First-principles data

1. hexagonal lanthanum oxide, nitrogen atom occupying an oxygen lattice site next to a nitrogen atom occupying an oxygen lattice site, charge +1, spin 1/2, on the O site with 6 La at a mean 2.73 Å and the O site with 4 La at a mean 2.39 Å, about Cs symmetry: PBEsol on HSE06 geometries (remark: this charge is never the stable one) integrated spin density summed over all La sites 0.13 electrons, integrated spin density summed over all N sites 0.80 electrons, integrated spin density summed over all O sites 0.08 electrons
2. monoclinic zirconia (space group P2_1/c, No. 14), niobium atom occupying a zirconium lattice site next to a lanthanum atom occupying a zirconium lattice site, charge +1, spin 1/2, about C1 symmetry: DD-PBE0 on HSE06 geometries (remark: a lower, rearranged state exists) integrated spin density summed over all La sites 0.02 electrons, integrated spin density summed over all Nb sites 0.00 electrons, integrated spin density summed over all O sites 1.01 electrons, integrated spin density summed over all Zr sites -0.03 electrons